Calculated properties

1. a-Si:H (10% H, H12Si108 cell), reaction Si-H + CH3OH → Si-OCH3 + H2 of one molecule with one Si-H bond, one 1.5 Å Si–H bond picked for a low transition state, attacked Si bonded to H at 1.50 Å and Si at 2.35, 2.45 and 2.49 Å, leaving H bonded to 1 Si: PBE0-D3(BJ) on r²SCAN+rVV10 geometries (remark: a learned potential made the glass) calculated gap of the cell at Γ (before the molecule comes) 2.33 eV, calculated gap of the cell at Γ (with the molecule beside it, before it reacts) 2.34 eV, calculated gap of the cell at Γ (at the transition state) 1.84 eV, calculated gap of the cell at Γ (in the product) 2.35 eV
2. amorphous oxide of Ga and Zn in the atomic ratio 5:1, O atom (bonded to 2 Ga and 1 Zn; to 3 Ga and 1 Zn without the defect; 3.49 Å from the defect) at an O vacancy holding two H (charge +2; as one H on metal and a hydroxyl; the missing O was bonded to 3 Ga; nearest metals Ga at 1.9 Å, Ga at 2.0 Å, Ga at 2.1 Å, Zn at 3.0 Å and Ga at 3.1 Å): r2SCAN (remark: not checked against measurements; a learned potential made the glass; without the cell's charged background, about 0.2 eV higher per unit of positive charge; with the core hole its sign may differ) initial-state O 1s binding-energy shift (relative to its element's mean in the defect-free film) -0.22 eV, initial-state O 1s binding-energy shift (relative to the same atom without the defect) -0.28 eV
3. 3C-silicon carbide, substitutional molybdenum impurity at the carbon site (MoC), defect charge +2, Mo relaxes away from the ideal site: r²SCAN + T-matrix (remark: not checked against measurements; the defect's scattering is probably a little low; a charged defect's resonance can depend on the cell's size) lowest resonant phonon-scattering frequency (sharp or broad, from the scattering phase shifts) 3.8 THz
4. chlorine substituting for oxygen in amorphous gallium zinc oxide with Ga:Zn = 1:5, O site originally coordinated by two Ga at 1.80 and 1.82 Å and one Zn at 1.96 Å: r2SCAN (remark: a learned potential made the glass; not checked against measurements; one site in one model; includes a lasting rearrangement of the glass) Fermi level, counted upwards from the conduction band minimum, at which the ion takes two electrons and parts into a neutral O vacancy and a distant ion (charge +1) 0.71 eV